DFT results

formula, symmetry, method, result
PdB, "P6₃/mmc, #194", DFT (r2SCAN), bulk modulus 217 GPa
cubic RbGeBr₃, "Pm-3m, #221", r2SCAN+rVV10, formation energy -1.2 eV/atom